Calculated properties

- (0 1 0)-oriented Al2InAsSb2 surface (space group Imm2, no. 44), 12.9 Å film: r2SCAN+rVV10 EA 4.20 eV
- Ru3MnNbTa (space group I4/mmm, no. 139): PBEsol+SOC magnetic moment 0.73 μB per atom
- (0 0 1)-oriented Hf3Lu4O12 surface (space group P-1, no. 2), 12.4 Å film: DFT (r2SCAN) surface formation energy 1.85 J/m^2
- (3 1 1)-oriented CaF2-type nickel disilicide surface, 19.5 Å film: DFT-PBEsol N(E) within ~0.2 eV of EF 0.265 states/eV per atom
- NbPd2 (space group Immm), In substituting for Pd, 1 in 18: hybrid DFT (HSE06) (remark: doubtful: it includes the strain energy of another functional's geometry) substitution energy E_sub 0.38 eV
- Hf2Ta2NbC5 (space group I4/mmm): optB88-vdW N(E) within ~0.2 eV of EF 0.303 states/eV per atom
- Al3Fe4V (space group P4/mmm, no. 123), cadmium atom occupying an aluminum lattice site (Cd_Al) (site 2 of 2), 1 in 12: DFT-PBEsol N(E) within ~0.4 eV of EF 0.855 states/eV per atom, total spin moment ms of the cell 6.386 Bohr magnetons, highest spin magnetic moment among all atomic sites 1.136 Bohr magnetons
- La8AsTe4S3 (space group R-3m, no. 166), oxygen atom occupying a sulfur lattice site (O_S), 1 in 6: hybrid DFT (HSE06) substitution energy E_sub 0.18 eV
- WSb2S (space group C2/m), (110) surface, 9.4 Å film: r2SCAN+SOC work function φ 4.49 eV
- (1 0 0)-oriented ZnPt2SrGe surface (space group I-4m2, no. 119), 10.8 Å film: hybrid DFT (HSE06) calculated electronic band gap 0.00 eV
- Cu2LiCsBr4 (space group I222, no. 23): EV93 average high-frequency dielectric constant 2.833, mean long-wavelength refractive index 1.683
- AgCuSnTe3 (space group P21/m), (010) surface, 6.4 Å film: HISS calculated electronic band gap 0.45 eV
- Si2CGe (space group Pmm2, no. 25), neutral silicon vacancy (V_Si) (site 5 of 6), 48-atom cell, from the pure elements: DFT (r2SCAN) E_f -0.38 eV
- (1 0 1)-oriented Ir4Sc2Mg2B surface (space group I4/mmm, no. 139), 9.4 Å film: HSE12s (remark: doubtful: it includes the strain energy of another functional's geometry) surface formation energy 1.74 J/m^2
- LaLu2AlO6 (space group Pmn21): mBEEF electron effective mass 0.52 mₑ
- (10-10)-oriented BiIrY surface (space group P-62m, no. 189), 13.1 Å film: DFT (r2SCAN) mean nearest-neighbour distance 2.823 angstrom, height difference between the highest and lowest nuclei in the film 11.41 angstrom, separation of the closest pair of atoms 2.709 angstrom
- spinel disilver tungstate: SCAN+rVV10 harmonic mean of the directional hole effective masses 2.403 mₑ
- In2MnTi2S6 (space group C2/m): SevenNet-l3i5 (machine-learned potential) Γ-point frequency of the computational cell's topmost phonon branch 294.6 cm⁻¹
- (1 1 0)-oriented ZnAgYLa surface (space group F-43m, no. 216), 15.5 Å film: hybrid DFT (HSE06) work function φ 3.19 eV
- RuMo2Nb3 (space group Cmmm, no. 65): PET-OMat-S (machine-learned potential) modulus of rigidity (Hill average) 84.02 GPa, Young's modulus (Voigt–Reuss–Hill average) 223.5 GPa, VRH Poisson's ratio 0.330, longitudinal wave velocity of the polycrystalline aggregate 5.900 km/s, transverse acoustic velocity vT in polycrystalline form 2.973 km/s, elastic Debye temperature θD 388.7 K
- Ba3SiO5 (space group I4/mcm), Na substituting for Si, 1 in 4: r2SCAN+rVV10 total spin moment ms of the cell 3 Bohr magnetons, highest spin magnetic moment among all atomic sites 0.519 Bohr magnetons
- Cu2LaP2 (space group I4/mmm, no. 139): DFT-PBEsol N(E) within ~0.2 eV of EF 0.328 states/eV per atom, modulus of rigidity (Hill average) 50.11 GPa, Young's modulus (Voigt–Reuss–Hill average) 130.6 GPa, stiffness matrix element C11 219.0 GPa, stiffness matrix element C12 51.74 GPa, stiffness matrix element C13 84.57 GPa
- Sc2Fe3Al (space group P63/mmc): PET-OMat-S (machine-learned potential) stiffness matrix element C44 44.53 GPa, VRH Poisson's ratio 0.246, longitudinal wave velocity of the polycrystalline aggregate 5.612 km/s, transverse acoustic velocity vT in polycrystalline form 3.258 km/s, elastic Debye temperature θD 438.2 K
- chalcopyrite-type zinc silicon diphosphide, cobalt atom occupying a zinc lattice site (Co_Zn), 1 in 8: DFT-PBEsol total spin moment ms of the cell 2.998 Bohr magnetons, highest spin magnetic moment among all atomic sites 1.738 Bohr magnetons